{"formula": "NbWNiSi6", "sg": "I4mm", "xc": "PET-OMat-S (machine-learned potential)", "G_VRH [GPa]": 79.95, "Young's modulus (Voigt–Reuss–Hill average) [GPa]": 208.3, "c11 [GPa]": 280.1, "c12 [GPa]": 129.0, "c13 [GPa]": 85.69, "c33 [GPa]": 436.9}
{"formula": "Hf6AlSiC4", "sg": "P-6m2", "xc": "PET-MAD-S 1.6 (machine-learned potential)", "G_VRH [GPa]": 115.0, "Young's modulus (Voigt–Reuss–Hill average) [GPa]": 277.8, "c11 [GPa]": 315.8, "c12 [GPa]": 83.10, "c13 [GPa]": 93.98, "c33 [GPa]": 254.8}
{"formula": "HfTiI8", "sg": "P2", "xc": "SevenNet-l3i5+D3(BJ) (machine-learned potential)", "G_VRH [GPa]": 6.52, "Young's modulus (Voigt–Reuss–Hill average) [GPa]": 16.67, "Poisson's ratio (Voigt–Reuss–Hill average)": 0.278}
{"formula": "Sr2ZrTiO6", "sg": "Fm-3m", "xc": "PBEsol", "G_VRH [GPa]": 100.2, "Young's modulus (Voigt–Reuss–Hill average) [GPa]": 252.4, "relative energy E_rel (reference: I4/m structure) [meV per atom]": 15.32, "Poisson's ratio (Voigt–Reuss–Hill average)": 0.259, "longitudinal wave speed cL in a polycrystal [km s⁻¹]": 7.644}
{"formula": "TaN", "sg": "P63mc", "xc": "PET-MAD-S 1.6 (machine-learned potential)", "G_VRH [GPa]": 87.03, "Young's modulus (Voigt–Reuss–Hill average) [GPa]": 235.8, "c11 [GPa]": 350.9, "c12 [GPa]": 215.9, "c13 [GPa]": 173.2, "c33 [GPa]": 671.2, "expt.": "TaN (hcp): Young's modulus 575.6 GPa"}
{"formula": "ScGa3O6", "sg": "R3", "xc": "GFN1-xTB (tight binding)", "G_VRH [GPa]": 44.23, "Young's modulus (Voigt–Reuss–Hill average) [GPa]": 118.9, "c11 [GPa]": 224.1, "c12 [GPa]": 104.9, "c13 [GPa]": 69.99, "c33 [GPa]": 209.8}
{"formula": "Fe2Pt3Co3", "sg": "P4mm", "xc": "SevenNet-l3i5 (machine-learned potential)", "G_VRH [GPa]": 76.86, "Young's modulus (Voigt–Reuss–Hill average) [GPa]": 206.6, "c11 [GPa]": 317.0, "c12 [GPa]": 218.6, "c13 [GPa]": 185.8, "c33 [GPa]": 231.8}
{"formula": "willemite-II Si3N4", "sg": "I-43d", "xc": "SevenNet-l3i5 (machine-learned potential)", "G_VRH [GPa]": 150.8, "Young's modulus (Voigt–Reuss–Hill average) [GPa]": 377.0, "relative energy E_rel (reference: P63/m structure) [meV per atom]": 93.41, "expt.": "Si3N4 (phase not stated): shear modulus 121.4 GPa (ceramic, ultrasonic sound velocity), Young's modulus 290 GPa (ceramic, sintered)"}
{"formula": "B3 MgSe", "xc": "SevenNet-0 (machine-learned potential)", "G_VRH [GPa]": 19.91, "Young's modulus (Voigt–Reuss–Hill average) [GPa]": 52.45, "c11 [GPa]": 63.61, "c12 [GPa]": 39.96, "c44 [GPa]": 28.22, "Poisson's ratio (Voigt–Reuss–Hill average)": 0.317}
{"formula": "Ce2Ru3Pt3B4", "sg": "P6/mmm", "xc": "PET-OMat-S (machine-learned potential)", "G_VRH [GPa]": 83.66, "Young's modulus (Voigt–Reuss–Hill average) [GPa]": 221.0, "c11 [GPa]": 295.6, "c12 [GPa]": 145.8, "c13 [GPa]": 167.3, "c33 [GPa]": 302.5}
{"formula": "TlInN2", "sg": "Cm", "xc": "PET-OMAD-S (machine-learned potential)", "G_VRH [GPa]": 42.76, "Young's modulus (Voigt–Reuss–Hill average) [GPa]": 114.2, "Poisson's ratio (Voigt–Reuss–Hill average)": 0.335, "longitudinal wave speed cL in a polycrystal [km s⁻¹]": 4.431, "isotropic aggregate VS [km s⁻¹]": 2.208, "Debye characteristic temperature from elastic data [K]": 290.1}
{"formula": "MnTi2HfO6", "sg": "R3", "xc": "PET-OMat-S (machine-learned potential)", "G_VRH [GPa]": 64.41, "Young's modulus (Voigt–Reuss–Hill average) [GPa]": 171.8, "c11 [GPa]": 274.6, "c12 [GPa]": 148.9, "c13 [GPa]": 119.1, "c33 [GPa]": 237.2}
{"formula": "ReMoO6", "sg": "P4mm", "xc": "PET-OMAD-S (machine-learned potential)", "G_VRH [GPa]": 110.0, "Young's modulus (Voigt–Reuss–Hill average) [GPa]": 283.3, "c11 [GPa]": 371.9, "c12 [GPa]": 239.0, "c13 [GPa]": 100.3, "c33 [GPa]": 396.4}
{"formula": "HfZrB2", "sg": "P4/mmm", "xc": "PET-MAD-S 1.6 (machine-learned potential)", "G_VRH [GPa]": 94.60, "Young's modulus (Voigt–Reuss–Hill average) [GPa]": 236.6, "c11 [GPa]": 277.1, "c12 [GPa]": 119.9, "c13 [GPa]": 77.12, "c33 [GPa]": 318.4}
{"formula": "wurtzite ZnTe", "sg": "P63mc", "xc": "PBE", "G_VRH [GPa]": 21.99, "Young's modulus (Voigt–Reuss–Hill average) [GPa]": 56.31, "c11 [GPa]": 74.04, "c12 [GPa]": 30.89, "c13 [GPa]": 21.86, "expt.": "ZnTe (F-43m): shear modulus 23.5 GPa, Young's modulus 61.1 GPa"}
{"formula": "CaMgSc4Se8", "sg": "F-43m", "xc": "PET-OMat-S (machine-learned potential)", "G_VRH [GPa]": 14.20, "Young's modulus (Voigt–Reuss–Hill average) [GPa]": 39.16, "c11 [GPa]": 61.36, "c12 [GPa]": 50.02, "c44 [GPa]": 25.79}